First-principles data

Task: estimate the r²SCAN result for an O atom (bonded to 2 In and 2 Zn; 3.42 Å from the defect) at interstitial H (charge +1; as a hydroxyl; nearest metals Ga at 2.3 Å, Ga at 2.5 Å, In at 3.2 Å, Ga at 3.4 Å and In at 3.5 Å) in amorphous InGaZnO4 quenched at 270 K/ps (remark: not checked against measurements; a learned potential made the glass; includes a lasting rearrangement of the glass; without the cell's charged background, about 0.2 eV higher per unit of positive charge; with the core hole its sign may differ).
Answer: initial-state oxygen 1s core-electron binding energy minus its mean value in the film without defects 0.38 eV and O 1s BE shift (initial state only, same atom, defective minus pristine) 0.23 eV